Simulation summary

Crystal & Symmetry & Case & Theory & Remark & Result \\
\hline
MoSSe₂TeW & Cm & - & r2SCAN+D3(BJ) & - & electron effective mass 0.62 m₀ \\
BaIn₂Ir & R3m & tin atom occupying an indium lattice site (site 2 of 2), 1-in-16 replacement & PET-OMAD-S (machine-learned potential) & - & energy of substitution -0.41 eV \\
FeAl3Si2 & Pbcn & Ga substituting for Si, 1 in 8 & optB86b-vdW & - & near-Fermi-level density of states (DOS, window half-width ≈ 0.4 eV) 0.271 states/eV per atom \\
HfTi₄W & Cmmm & - & PET-MAD-S 1.6 (machine-learned potential) & - & K_0 113 GPa \\
Mn3Fe2Co2 & R3m & - & MEAM (force field) & without LO-TO splitting & highest optical phonon frequency at Γ 268 cm^-1 \\
AlCoCu₄Ru₂ & R3m & zinc atom occupying an aluminum lattice site, 1-in-4 replacement & PET-OMat-S (machine-learned potential) & - & energy of substitution 0.96 eV \\
Ge₄IrNi₄PdSi₂ & I4mm & - & DFT (r2SCAN) & - & theoretical density 8.835 g/cm^3; average nearest-neighbour interatomic distance 2.367 Å; lattice parameter a 5.374 Å; lattice parameter c 11.46 Å; average nearest-neighbor distance around Pd (CN = 9) 2.638 Å; average nearest-neighbor distance around Ir (CN = 9) 2.626 Å \\
B₂Fe₃Pu & P6/mmm & - & SCAN+rVV10 & doubtful & near-Fermi-level density of states (DOS, window half-width ≈ 0.4 eV) 1.193 states/eV per atom; spin polarisation in the vicinity of the Fermi level 72.32 %; maximum spin magnetic moment on a single atom 5.085 μB \\
AgNbPd₁₄ & P4/mmm & neutral palladium-site vacancy (site 3 of 5), 32-atom host supercell & vdW-DF & - & near-Fermi-level density of states (DOS, window half-width ≈ 0.4 eV) 1.076 states/eV per atom \\
Cs₂GaLi₃O₄ & Ibam & manganese atom occupying a lithium lattice site (site 2 of 2), 1-in-12 replacement & PBEsol+DMFT & - & largest local d moment surviving at long times in the paramagnet 4.790 μB; highest instantaneous on-site magnetic moment of the d electrons 4.813 μB \\
Pb₂SrTe₃ & P3̄m1 & - & SOGGA & - & C13 34.42 GPa; C33 61.53 GPa; C44 40.07 GPa; Hill-averaged Poisson ratio 0.265; v_L (polycrystal) 3.212 km/s; v_t (polycrystal) 1.815 km/s \\
Ca₃Sr₄Zn₂ & C2/m & - & hybrid DFT (HSE06) & - & near-Fermi-level density of states (DOS, window half-width ≈ 0.2 eV) 0.913 states/eV per atom \\
Ba2Sr4MgIn & P4mm & - & v2-sregTM & - & near-Fermi-level density of states (DOS, window half-width ≈ 0.4 eV) 1.111 states/eV per atom \\
BaO₈Sr₃ & Fmmm & - & DFT (LDA) & doubtful: it includes the strain energy of another functional's geometry & enthalpy of formation -2.33 eV atom⁻¹ \\
Ag₂BiCa₂Sb & Pmc2₁ & - & r2SCAN+D3(BJ)-ATM & - & ΔH_mix relative to CaAgSb (Pnma) and CaAgBi (Pnma) 1.711 meV/atom \\
In2Si2O7 & C2/m & W substituting for Si, 1 in 6 & mTASK & - & total spin magnetic moment of the cell 2 μB; maximum spin magnetic moment on a single atom 1.529 μB \\
TiTaSb & I4/mmm & (100) surface, 4.0 Å film & DFT (PBEsol) & - & surface formation energy 1.83 J m⁻² \\
Ge₃Pt₄Se₄Sn & P1 & - & DFT (r2SCAN) & - & enthalpy of formation -0.61 eV atom⁻¹ \\
AuC₂Nb₄Sn & C2/m & - & DFT (PBEsol) & - & near-Fermi-level density of states (DOS, window half-width ≈ 0.4 eV) 0.394 states/eV per atom; ω_max(Γ) of the simulation cell 682.0 cm^-1 \\
Al₃Sb₃Ti₁₀ & P6̄2m & neutral interstitial argon atom, pure-element reservoirs, 32-atom supercell & r2SCAN+SOC & - & formation energy 4.25 eV \\
Rh7Pt & Fm-3m & Pd substituting for Pt, 1 in 4 & optB86b-vdW & doubtful: it includes the strain energy of another functional's geometry & energy of substitution 0.39 eV \\
Ag₇Cu & Cmmm & - & PET-OMat-S (machine-learned potential) & - & minimum optical phonon frequency ω_min at the Γ point (imaginary modes negative) 46.58 cm^-1 \\
BiBr₅Sr₄ (010) & C2/m & film 9.2 angstroms in thickness & HISS+SOC & - & ionisation energy 3.77 eV \\
Ta3W2Mo3 & Immm & (010) surface, 11.2 Å film & DFT (PBEsol) & doubtful & near-Fermi-level density of states (DOS, window half-width ≈ 0.2 eV) 0.603 states/eV per atom \\